Computed values

At the DFT (LDA) level, Zn3GeSb4 (space group #121) shows a density of states within about 0.4 eV of the Fermi level of 0.468 states/eV per atom.